DFT results

Cd$_{4}$S$_{3}$Se [P3m1, trigonal] by DFT-PBEsol (remark: without LO-TO splitting) → highest Γ-point phonon frequency 292 cm-1